At the optB88-vdW on rev-vdW-DF2 geometries level, an ordered monolayer of the alcohol C4H10O (R-OH → RO* + ½ H2, R = butyl) on (111) face of bare copper (3.64 molecules per square nanometre, with 1 in the computational cell) (remark: not checked against measurements; noisy by about 0.05 eV) shows a WF of the uncoated surface of 5.08 eV.